ωB97X-D3(BJ) predicts that the gas-phase reaction Hf(CH3)2Cp2 + Si(NH2)4 → Hf(CH3)2(NH2)Cp + Si(NH2)3(cyclo[CHCHCHCHCH]) (second reactant: a molecular model of an amino group; surface modeled: silicon nitride) has a Hf–N internuclear separation for the new bond in the first-listed product of 2.04 Å, a Mayer bond order of the new Hf-N bond in the first product of 1.13, a Hirshfeld charge of Hf in the first product of 0.65 e, an interatomic distance R(Si-C) of the newly created bond in the second product of 1.91 Å, a Mayer bond order (MBO) of the newly formed Si–C bond in the second product of 0.92 and a Hirshfeld (stockholder) charge on the second product's Si atom of 0.45 e.

ωB97X-D3(BJ) predicts that the gas-phase protolysis Hf(N(CH3)2)4 + (CH3)3CNH2 → Hf((CH3)3CNH)(N(CH3)2)3 + HN(CH3)2 has a d(Hf-N) for the reacting bond of reactant 1 of 2.05 Å, a Mayer's bond order for the reacting hafnium-nitrogen bond in the first-listed reactant of 1.04, a Hirshfeld partial charge on the Hf atom of the first reactant of 0.70 e, an internuclear distance of the reacting H–N bond in the second reactant of 1.02 Å and a Mayer bond index for the H-N bond that reacts in the second reactant of 0.99.